Computed values

- CdZn3S3Se in R3m: r²SCAN formation enthalpy -0.63 eV atom⁻¹